First-principles data

formula & space group & system & functional & remark & result \\
\hline
reaction Ru(acac)(CO)2* → Ru(acac)(CO)* + CO* on Al/Ru-terminated RuAl(110) & - & acac: acetylacetonate & optB88-vdW//rev-vdW-DF2 & this method puts whole depositions too far uphill & reaction energy for separately adsorbed reactants and products -0.29 eV \\
reaction Ti(N(CH3)2)2Cl2* → Ti(N(CH3)2)2Cl* + Cl* on Al-terminated γ-TiAl(110) precovered with 3.7 CH3CH(CH2)CH3 per nm² & - & A = 1.37 nm² & optB88-vdW//rev-vdW-DF2 & the same calculation in rev-vdW-DF2 missed its lab check on clean surfaces' barriers; the surface itself rearranges; the layer rearranges into a higher form than its reference, and a lower one may exist; may include a further rebuilding of the surface; getting through the layer probably has a higher barrier; it binds differently on the clean surface & transition-state energy relative to that on the clean surface, both referenced to the gas phase 2.82 eV \\
4H-silicon carbide & P63mc & gallium dopant on a silicon site paired with a vanadium dopant on a silicon site, 4H polytype, charge -1, spin 1/2, on the hexagonal site of Si and the quasi-cubic site of Si, about Cs symmetry, nucleus: Si with 4 C at 1.84 to 1.90 Å, 3.12 Å from the atom with the most spin, mean of 2 alike & DFT-HSE06 & the isotropic part lacks core polarization & weakest principal silicon-29 hyperfine coupling -24.5 MHz; middle principal silicon-29 HFC value by magnitude -24.9 MHz; ²⁹Si principal hyperfine coupling constant of largest magnitude -29.6 MHz \\
gallium zinc oxide (amorphous, 2 Ga per 1 Zn) & - & Ga atom (bonded to 4 O at 1.84 to 1.87 Å), non-defective cell, melt-quench realization 5 & LAK on r2SCAN geometries & such values missed their lab check; a learned potential made the glass & ⁷¹Ga C_Q 10.7 MHz \\
p(2×2) asymmetric-dimer model of clean Si(100) & - & one impact of a neutral 25 eV Cl atom, at normal incidence, lateral offsets 1.79 Å from Si at the top and 0.84 Å from Si 1.4 Å down from the top, surface at 0 K & r2SCAN molecular dynamics & one trajectory, not a mean & maximum depth d_max of Cl below the topmost host atom (negative above it) 2.06 Å; projectile–Si distance of closest approach 1.60 Å; peak recoil kinetic energy of any single Si atom in the slab 8.73 eV \\
cubic boron nitride & - & carbon dopant on a nitrogen site paired with a boron-site vacancy, charge 0, spin 1, about C3v symmetry, nucleus: B with 4 N at 1.56 Å, 2.89 Å from the atom with the most spin, mean of 3 alike & DFT-HSE06 & in a test radical the isotropic part was over 25% off the all-electron value & smallest-magnitude principal value of the ¹¹B hyperfine tensor -0.27 MHz; principal ¹¹B hyperfine coupling constant with the second-largest absolute value -1.36 MHz; principal ¹¹B hyperfine coupling constant with the largest absolute value -1.57 MHz; part of the ¹¹B hyperfine constant a_iso due to core-electron spin polarization 0.12 MHz \\
rhombohedral LaAlO3 & R-3c & Er on Al's site & DD-RSH-CAM & - & emission FWHM at 300 K for electron capture in charge state +1 0.78 eV \\
otherwise clean Ge(001)-2×1 with in-plane strain ε∥ = −1.5% & - & reaction SiH2Cl* → SiH2* + Cl* (decomposition of an adsorbed fragment; the group's Cl moves to a surface Ge atom that is three or more bonds from its site, and its Si atom bonds to a surface Ge atom that is two bonds from its site) at the two atoms of one dimer (Ge-SiH2Cl and Ge-Cl), surface supercell of 2.48 nm² & rev-vdW-DF2//r2SCAN+rVV10 & not checked against measurements; the reference surface relaxed to a lower form & best-site reaction energy to the product, among the sites sampled 0.11 eV \\